We ran r²SCAN+rVV10 on Ag₂CeLaSb₄ (P4mm, #99) and found that its J_s is 0.043 T and its spin polarization at E_F is 43 %. We ran DFT (r2SCAN) on ordered Mg₂PtIn₀.₅Ga₀.₅ (P6̄m2, #187) and found that its N(E_F) including spin-orbit coupling is 0.30 per eV per atom.